Task: estimate the RPBE//rev-vdW-DF2 result for HCOOH* → CHOH* + O* on acac-precovered Ru(0001) (2.5 acac/nm²) (1.59 nm² cell, acac: acetylacetonate) (remark: the reactant is unbound in this method, so this means little).
Answer: energy barrier for the surface reaction from the adsorbed initial state 0.53 eV

Q: What does DFT-r2SCAN give for zirconium(III) nitride [Fm3̄m] (one-dimensional strain normal to (100), laterally clamped) (remark: past the first instability in r2SCAN)?
A: The volume change at 12% tensile strain is 12.0 %, the volume change at 15% tensile strain is 15.0 % and the volume change at 18% tensile strain is 18.0 %.

Q: What does ωB97X-D3(BJ) give for the gas-phase reaction SiBr₄ + (CH₃)₃CNH₂ → SiBr₃NHC(CH₃)₃ + HBr?
A: The entropy of reaction at 298 K and 1 bar is -13.1 J/(mol K) and the zero-point energy difference (products minus reactants) is -11.4 kJ/mol.

Task: estimate the DFT-HSE06 result for C on Si's site near the interface of SiO2 on 4H-SiC(1-100) (0.3 Å into the amorphous SiO2 from interface 1, at a site bonded to 1 C + 3 O) (remark: one site in one model; one charge is only metastable; this method missed its lab check).
Answer: (+2/+1) charge transition level above the VBM of 4H-SiC -0.43 eV, E_CBM − ε(+2/+1) in 4H-SiC 3.57 eV, thermodynamic charge-state transition energy (+2/+1) measured from the valence band top of amorphous SiO₂ 1.73 eV, (+2/+1) charge transition level below the CBM of amorphous SiO₂ 5.75 eV, (+2/0) charge transition level above the VBM of 4H-SiC -0.49 eV and E_CBM − ε(+2/0) in 4H-SiC 3.63 eV

Q: What does rev-vdW-DF2 give for the transition state for diffusion of H into the Al-terminated γ-TiAl(110) surface (indices of the four-atom cell, 1.5 H atoms/nm², between its most stable site up to 2.15 Å deep and that 2.15 to 5 Å deep)?
A: The maximum relaxation distance of any host atom is 0.13 angstrom and the E_strain(host) is 0.14 eV.

Q: What does optB88-vdW on rev-vdW-DF2 geometries give for an ordered monolayer of the thiol C4H10S (R-SH → RS* + ½ H2, R = butyl) on bare tetragonal W2N(001), of the β-Mo2N type (3.64 molecules per nm², 2 per cell) (remark: this kind of calculation missed its lab check; such changes were mostly too negative; noisy by about 0.05 eV)?
A: The work-function modification Δϕ due to the coating is -0.85 eV.

Q: What does ωB97M-V//ωB97X-D3(BJ) give for the gas-phase oxidative addition IrCp(CO) + GeH4 → IrH(GeH3)Cp(CO) (remark: this method missed its lab check on activation energies; strong spin-orbit coupling is left out)?
A: The ΔH‡ (298 K, triplet path, vs. separated reactants) is 10.0 kJ/mol.

Q: What does ωB97M-V/SMD//B3LYP-D4 give for the Si-H bond of Si(SiH₃)F₂-H, a model cluster for silicon, oxidized by aqueous H₂O₂ in the presence of HCl (+3 explicit H2O, [preassociated etchant] = 1 M, stepwise oxidation) (remark: this method missed its lab check)?
A: The G_rel of the reactant complex (RC) at 25 °C, with the infinitely separated reactants set to zero is 18.6 kJ/mol, the ΔG(separated reactants → intermediate adduct) at 25 °C is 54.2 kJ/mol, the Gibbs energy of the second transition state relative to the separated reactants (Si-O forms, H-O forms, Si-H breaks, O-O breaks and H transfer, 25 °C) is 102.5 kJ/mol and the ΔG(separated reactants → product complex) at 25 °C is -450.8 kJ/mol.

Task: estimate the LAK on r²SCAN geometries result for an O atom (bonded to 1 Ga and 3 Zn; 2.72 Å from the defect) at an O vacancy holding two H (charge 0; as two H on metals; the missing O was bonded to 2 Ga and 1 Zn; nearest metals Ga at 1.7 Å, Ga at 2.0 Å, Zn at 2.4 Å, Zn at 3.0 Å and Zn at 3.3 Å) in amorphous Ga-Zn-O with Ga:Zn = 1:1 (remark: such values missed their lab check; a learned potential made the glass).
Answer: nuclear quadrupole coupling constant C_Q of ¹⁷O 2.33 MHz

Task: estimate the DFT-r2SCAN result for a single Cl atom inserted into amorphous TiSi (ensemble average over cells, no zero-point contribution) (remark: not checked against measurements; one hop may have a higher saddle; a saddle's energy may be too low, if the glass itself settled; an unconverged hop may be higher; for H in metallic glasses such barriers are mostly above the measured ones; a learned potential made the glass).
Answer: energy barrier to permeation per permeating atom measured from gas-phase Cl₂ 2.29 eV

Q: What does binary-encounter-Bethe (BEB) theory on G0W0 levels//ωB97X-D3(BJ) give for gaseous GeHI (name: iodogermylene) (remark: not checked against measurements)?
A: The total electron-impact ionization cross section at 10 eV is 0.239 Å², the total electron-impact ionization cross section at 12 eV is 1.51 Å², the total electron-impact ionization cross section at 15 eV is 3.65 Å², the total electron-impact ionization cross section at 20 eV is 6.28 Å², the total electron-impact ionization cross section at 30 eV is 9.15 Å² and the total electron-impact ionization cross section at 50 eV is 10.4 Å².

Q: What does harmonic transition-state theory on optB88-vdW//rev-vdW-DF2 give for the reaction Hf(NH3)(Cp)* → Hf(NH2)(Cp)* + H* on Hf/N-terminated HfN(100) (remark: the same calculation in rev-vdW-DF2 missed its lab check on barriers; the barrier may be too low, as DFT didn't follow the whole path)?
A: The log10 k_fwd (s⁻¹) at 200 °C is 10.5, the log10 k_fwd (s⁻¹) at 300 °C is 10.7, the log10 k_fwd (s⁻¹) at 400 °C is 10.9 and the common logarithm of the rate constant of the back reaction in s⁻¹ per site, at 300 °C and unit coverages is -7.7.

Task: estimate the HSE06 on r²SCAN geometries result for an In atom (bonded to 6 O; 3.72 Å from the defect) at interstitial H (charge -1; as H on metal; nearest metals Ga at 1.6 Å, In at 2.8 Å, In at 3.1 Å, In at 3.3 Å and Ga at 3.3 Å) in a-InGaZnO (In:Ga:Zn = 4:1:1) (remark: such values missed their lab check, which had only other elements; a learned potential made the glass; usually not the lowest form at this charge).
Answer: QCC C_Q for In-115 -227 MHz

Task: estimate the RPBE//r²SCAN+rVV10 result for the reaction Al* + en(g) → Al(en)* (en = ethylenediamine) at a top Al atom (originally bonded to 3 F and 3 O) on fluorinated α-Al2O3(0001), with 10.2 F per nm² (in a rebuilt form of the surface, 1.37 nm² cell) (remark: not checked against measurements; a state may be metastable; the surface has many rebuilt forms, and lower ones may exist).
Answer: reaction energy for uptake of the ligand -1.95 eV

Task: estimate the DLPNO-CCSD(T)/CBS//B3LYP-D4 plus ωB97M-V/SMD solvation result for the aqueous cleavage of the Si-O bond of Si(OH)3-OC2H5 (a cluster model of deposited SiO2) by HF (3 further explicit waters, etchant at 1 mol/L, associative path) (remark: this method missed its lab check).
Answer: free energy of activation ΔG_act (25 °C, max. rise from reactants or any prior minimum) 73.8 kJ/mol and log10 of the Eyring rate constant per bond (s⁻¹) at 25 °C and 1 M etchant -0.1

Q: What does DFT-HSE06 give for Ru on Sc's site in cubic Sc2O3 [Ia-3] (on the 8a site with 6 O neighbours at a mean 2.12 Å) (remark: less sure for a partly filled d or f shell; a charge may not be stable; the host's gap may be too narrow)?
A: The (-/3-) level relative to the valence band maximum is 5.48 eV and the (-/3-) level's depth below the conduction band minimum is 0.24 eV.